## tetragonal SrMg2Zn2 in I4/mmm, no. 139, (1 0 0) surface, thickness t = 13.3 Å
TM results
workfunction: 3.4 eV

## Sc2TaNbGe2, (001) slab, thickness ~15 Å, Hf replacing the outermost Sc atoms
HISS results
workfunction: 2.8 eV

## Y8RuCu2 in C2/m, (100) surface, 8.1 Å film
SG4 results
workfunction: 2.9 eV

## Y2Ge5 in Pmmn, (100) surface, 3.9 Å film
r2SCAN results
workfunction: 4.2 eV

## MgNiSi in Pnma, (110) surface, 10.1 Å film
r2SCAN+rVV10 results
workfunction: 4.3 eV

## Sc3Rh2, (0001) slab, approximately 11 Å thick
LDA results
workfunction: 3.0 eV

## L12 YbTl3, (1 1 1) surface, thickness t = 8.2 Å
MVS results
workfunction: 3.6 eV

## orthorhombic ScZnSn in Pnma, no. 62, (0 1 0) surface, thickness t = 8.6 Å
r2SCAN results
workfunction: 4.3 eV

## WRuNiSi3 in R3m, (11-20) surface, 5.8 Å film
HSE06 results
remark: doubtful: this k-mesh is coarse for a metal
workfunction: 4.6 eV

## BaPd2Sn2 in P4/nmm, (100) surface, 4.7 Å film
r2SCAN+D3(BJ)-ATM results
workfunction: 3.6 eV

## Au5Ag4 in I4/mmm, (100) surface, 4.3 Å film
r2SCAN+D4 results
remark: doubtful
workfunction: 4.9 eV

## tetragonal LaIrRhSnP in P4/nmm, no. 129, (1 0 0) surface, thickness t = 8.2 Å
vdW-DF2 results
workfunction: 4.2 eV

## trigonal Na2Ta2SeS3 in P3m1, no. 156, (11-20) surface, thickness t = 6.8 Å
PBEsol results
remark: doubtful
workfunction: 3.3 eV

## monoclinic Hf2NiGe2 in C2/m, no. 12, (0 1 0) surface, thickness t = 3.9 Å
r2SCAN results
workfunction: 4.4 eV

## Cu3Au-type Pt3Sn, (1 1 1) surface, thickness t = 6.9 Å
r2SCAN+SOC results
workfunction: 5.1 eV

## tetragonal Ta2Mn in I4/mmm, no. 139, (0 0 1) surface, thickness t = 9.7 Å
MS-B86bl results
workfunction: 4.2 eV

## LaAuGe, (11-20) slab, approximately 9 Å thick, indexed in the ordered unit cell, with Cu on the outermost Au sites
HSE06 results
workfunction: 3.4 eV

## SrLa4Pt4, (100) slab, approximately 10 Å thick, indexed in the ordered unit cell, with Sc on the outermost La sites
HISS results
workfunction: 3.2 eV

## tetragonal La2NTe in P4/nmm, no. 129, (1 0 0) surface, thickness t = 9.4 Å
rMS-RPBEl results
workfunction: 2.2 eV

## orthorhombic Ni3Sn2Sb in Cmcm, no. 63, (1 1 0) surface, thickness t = 11.8 Å
HSE06 results
workfunction: 4.6 eV

## tetragonal Ir3Rh5 in P4/mmm, no. 123, (1 1 0) surface, thickness t = 3.8 Å
r2SCAN results
workfunction: 5.4 eV

## monoclinic TaAu5 in C2/m, no. 12, (1 1 0) surface, thickness t = 11.1 Å
PBEsol results
workfunction: 5.1 eV

## Mn2Bi3, (0001) film, about 9 Å thick, with Cr for the outermost Mn
AM05 results
workfunction: 3.3 eV

## VFeGa, (110) slab, thickness ~10 Å, Al replacing the outermost Ga atoms
PBEsol results
workfunction: 4.8 eV

## monoclinic CoPdAu2Sn4 in C2/m, no. 12, (0 1 0) surface, thickness t = 8.3 Å
HSE06 results
workfunction: 4.5 eV

## monoclinic ZrReS4 in C2/m, no. 12, two-dimensional crystal, 3-layer-thick film
LDA results
workfunction: 5.9 eV

## cubic RuRhZnSn in F-43m, no. 216, (1 1 0) surface, thickness t = 8.7 Å
PBEsol results
workfunction: 4.7 eV

## orthorhombic Ni2InSn2 in Pmmn, no. 59, (1 0 0) surface, thickness t = 8.8 Å
r2SCAN+rVV10 results
workfunction: 4.5 eV

## tetragonal Ta2W2VC5 in I4/mmm, no. 139, (1 1 0) surface, thickness t = 8.7 Å
HISS results
workfunction: 3.9 eV

## orthorhombic Au2ZnAl2 in Pmmn, no. 59, (1 0 0) surface, thickness t = 10.7 Å
HSE06 results
workfunction: 4.6 eV

## hexagonal Y3CuAl5 in P-62m, no. 189, (10-10) surface, thickness t = 12.0 Å
vdW-DF3-opt1 results
workfunction: 3.5 eV

## tetragonal WIr8 in I4/mmm, no. 139, (0 0 1) surface, thickness t = 7.7 Å
HISS results
workfunction: 5.6 eV